Calculated properties

- CdBiO<sub>2</sub>Br (P2<sub>1</sub>/m, No. 11), point defect V<sub>Cd</sub><sup>0</sup>, relative to the pure elements, supercell of 30 atoms: AM05 (remark: doubtful: it includes the strain energy of another functional's geometry) E<sub>form</sub> 5.28 eV
- LaY<sub>3</sub>Al<sub>4</sub>O<sub>12</sub> (Im-3m, No. 229): DFT (PBEsol) atomic volume 10.2 Å3/atom